Simulation summary

Ba2Sb2O7 [#12] by DFT-LDA → calculated band gap 2.03 eV
NbSbP2O10 [P4mm] by HISS+SOC → calculated band gap 4.35 eV
Cu3AsTe4 [#121], -2% axial strain in the [100] direction by DFT (r2SCAN) → calculated band gap 0.00 eV
GeSi2 [#156] by DFT (r2SCAN) → calculated band gap 0.74 eV
LiTiRhPb [F-43m], +1% uniaxial strain along [001] by MS-B86bl → calculated band gap 1.08 eV
Ta5V [Cmmm] by HISS → calculated band gap 0.00 eV
TaCo2As2 [#164] by hybrid DFT (HSE06) → calculated band gap 0.00 eV
CoPt3 [Pm-3m], -3% biaxial strain in the (001) plane by hybrid DFT (HSE06) → calculated band gap 0.00 eV
LaSnSbSe6 [#149] by TASK → calculated band gap 0.63 eV
NaAlSe2 [#160] by hybrid DFT (HSE06) → calculated band gap 2.40 eV
Ga2AlBSb4 [#111] by DFT (r2SCAN) → calculated band gap 0.20 eV
PbZn3Se2Te2 [#38] by DD-r²SCANH → calculated band gap 1.72 eV
Al3PAsSb [P3m1] by hybrid DFT (HSE06) → calculated band gap 1.12 eV
full-Heusler MnRh2Sb [#225] by hybrid DFT (HSE06) → calculated band gap 0.00 eV
Ni2SnIn [#123] by hybrid DFT (HSE06) → calculated band gap 0.00 eV
HfNb3P2 [I4mm] by hybrid DFT (HSE06) → calculated band gap 0.00 eV
HfTaGa [#129] by DFT-LDA → calculated band gap 0.00 eV
CePdBi [P63/mmc] by DFT (PBEsol) → calculated band gap 0.00 eV
ordered GaP0.5Sb0.5 [#156] by hybrid DFT (HSE06) → calculated band gap 0.00 eV
LaFe2C2 [#139] by hybrid DFT (HSE06) → calculated band gap 0.00 eV
Nb3Bi [Pm-3n] by hybrid DFT (HSE06) → calculated band gap 0.00 eV; vs experiment: band gap 0 eV (A15, a metal, no gap)
CaAg2GeS4 [I222] by DD-r²SCANH → calculated band gap 1.62 eV
Na3BiSb2Te6 [#12] by DFT-LDA → calculated band gap 0.72 eV
ordered YNiGe0.5Si0.5 [#187] by PBEsol+U → calculated band gap 0.00 eV